| Formula | Symmetry | Case | Theory | Remark | Result |
|---|---|---|---|---|---|
| rock salt MgO | - | substitutional N on the O site (NO), M_tot = 1 μ_B at q = 0, M_tot = 0 μ_B at q = -1 | DD-r2SCAN | the carrier changes its orbital on the way; such barriers missed their lab check, and real ones can be far lower | classical activation energy for electron capture at charge 0, from the CC diagram 2.33 eV; Marcus barrier for electron capture in charge state 0 2.30 eV; Marcus barrier for hole capture in charge state -1 0.96 eV |
| V_O with added H near the a-Al2O3/a-SiO2 interface | - | within non-crystalline SiO2, 1.7 Å from interface no. 1 | HSE06 | one site in one model; not checked against measurements | ΔE_pass relative to H2 molecules, E_F at mid-gap of a-Al2O3 (negative = exothermic) -1.52 eV |
| 4H-SiC | P63mc, no. 186 | substitutional S on the C site neighboring substitutional B on the C site (SC–BC), 4H polytype, charge 0, spin 1/2, on the hexagonal site of C and the quasi-cubic site of C, about C1 symmetry, nucleus: C with 4 Si at 1.88 to 1.89 Å, 3.56 Å from the atom with the most spin | HSE06 | probably depends on the cell's size | smallest-magnitude principal value of the ¹³C hyperfine tensor 27.4 MHz; ¹³C hyperfine principal value A_2 (intermediate in magnitude) 27.6 MHz; A(¹³C) principal value (largest in magnitude) 28.0 MHz; core polarisation term of the ¹³C isotropic HFCC 0.89 MHz |
| H at an interstitial site in amorphous InGaZnO4 formed by cooling at 3 K/ps | - | 168-atom model no. 6 | DD-PBE0 + transition-state theory with r2SCAN prefactors | a learned potential made the glass; the activation energy is too high, to judge by measurements | diffusion activation energy of the defect (charge state +1, 100–400 °C) 1.33 eV; log10 of the Arrhenius prefactor of the diffusivity in cm²/s for charge +1 between 100 and 400 °C -1.6 |
| C at a subsurface interstitial site of the Al-terminated γ-phase TiAl(110) surface | - | indices of the four-atom cell, 1.5 C atoms/nm², most stable site up to 2.15 Å deep | rev-vdW-DF2 | - | largest shift in a host atom's position 0.17 angstrom; host-lattice strain energy 0.15 eV |
| Al0.25Ga0.75N/GaN(0001) with the Al0.25Ga0.75N coherently strained to the substrate | - | Ga atom (bonded to 3 N at 1.86 to 1.87 Å; 2.4 Å from the defect's centre; 0.8 Å into the GaN from the interface at the Ga face (0001) of GaN) at an N vacancy (charge +3; 1.6 Å into the GaN from the interface at the Ga face (0001) of GaN) in a stack | PBEsol ΔSCF on HSE06 geometries | atoms' shifts narrowly missed their lab check; one small model of the interface; the alloy is an ordered stand-in; a final state kept from drawing electrons into an empty level | Ga 2p BE shift vs. the same atom without the defect 1.70 eV; initial-state part of the defect-induced Ga 2p BE shift (same atom, with vs. without the defect) 1.94 eV; final-state relaxation contribution to the Ga 2p BE shift vs. the same atom with no defect -0.24 eV |
| BN | F-43m, no. 216 | cleavage on the (100) plane, 5.11 Å × 5.11 Å simulation cell, separated along a stepped cut | PBEsol on rescaled r2SCAN geometries | not checked against measurements; may depend on the slab's thickness | ideal work of separation to form two relaxed surfaces in the most favorable configuration found with r2SCAN 10.06 J/m² |
| LiF (100) surface | - | reaction Li* + F* + 2 CH3CN(g) → Li vacancy + LiF(CH3CN)2(g) at a top Li atom (originally bonded to 5 F), 1.18 nm² slab cell | HSE06-D3(BJ)//r2SCAN+rVV10 | not checked against measurements | overall reaction energy per removed atom 2.72 eV |
| Cl at a subsurface interstitial site of Al-terminated Al3Ti(110) | - | 1.4 chlorine atoms per nm², in the most stable of the sites lying 2.15 to 5 Å under the surface | RPBE on rescaled rev-vdW-DF2 geometries | the same calculation in rev-vdW-DF2 missed its lab check on pure metals; metastable, as a structure with a displaced host atom lies over 1 eV lower | formation energy of absorbed chlorine from HCl(g) with ½ H2(g) as byproduct (negative means exothermic) 4.73 eV; ΔE vs. Cl(ads) 5.77 eV |
| H interstitial in 1:1:1 (In:Sn:Zn) amorphous In-Sn-Zn oxide | - | averaged over sites | HISS | a learned potential made the glass; not checked against measurements; leaves out levels buried in the valence band, so may be too shallow; some of its traps are shallow in r2SCAN, and may ionise in a larger cell | occupied Kohn–Sham defect level relative to the CBM, q = -1, hydroxyl beside two trapped electrons -1.16 eV |
| alpha-Al2O3 | - | substitutional Mg on the Al site neighboring substitutional Ga on the Al site (MgAl–GaAl), charge +2, spin 3/2, about C1 symmetry, nucleus: Ga with 6 O at 1.87 to 2.08 Å, part of the defect, 4.92 Å from the atom with the most spin | r2SCAN on HSE06 geometries | the sign means little, as η is near 1 | C_Q(⁶⁹Ga) 12.6 MHz |
| rock-salt Zn0.67Mg0.33O with 4.17% Si substitution and 4.17% compensating cation vacancies (both per cation site) | - | σ = 0, single SQS configuration, Zn28Mg16Si2O48 | PBEsol | the same calculation in HSE06 missed its lab check | calculated bandgap (counting any defect levels) 1.78 eV |